{"compound": "methylated amorphous SiO2 (a model of SiOCH), with 2.8 Si-CH3 and 1.4 OH per nm²", "system": "reaction C-H* + RuO4 → C-(RuO4·H)* at a full inhibitor layer of butylphosphonic acid (bound by BuPO3H2 + OH* → PC4H10O3* + H2O; 0.7 per nm²), 1.45 nm² cell, gas at 10 Pa", "method": "transition-state theory on HSE06-D3(BJ)//r2SCAN+rVV10", "remark": "not checked against measurements; one patch of a glass that a learned potential made; the slab may have a lower form; with estimated vibrations", "log10 of the net rate per site in s⁻¹ at 150 °C, ignoring competing reactions": -8.2, "log10 of the net rate per site in s⁻¹ at 250 °C, ignoring competing reactions": -6.5, "log10 of the net rate per site in s⁻¹ at 350 °C, ignoring competing reactions": -5.4}